First-principles data

Compound, Symmetry, System, Method, Result
Ni2GeSi, P21, -, DFT-PBE, unit-cell parameter a 4.653 angstrom; cell length b 4.552 angstrom; lattice parameter c 4.705 angstrom; density ρ 7.274 g/cm^3; avg. NN distance rNN 2.376 angstrom; interaxial angle β in the conventional cell 91.98 degrees
TaW6, Fmmm, "(010) biaxial strain, ε = +2%", SevenNet-l3i5 (machine-learned potential), V/N 17 Å³/atom